formula; case; method; remark; Fermi level above the amorphous ZrO2 VBM at which charge states -1 and -2 have equal formation energy [eV]
near-interfacial O_i defect in an a-ZrO2/a-Al2O3 stack; 0.2 Å into amorphous Al2O3 from interface 2, bonded to 1 Al + 1 O + 2 Zr at charge 0 and to 2 Al + 1 Zr at charge -2; TASK; "one site in one model; a metastable level in HSE06; the defect moves or rebonds away from this site; not converged with the cell's size; its depth differs with its charge; the same calculation in HSE06 missed its lab check"; 1.11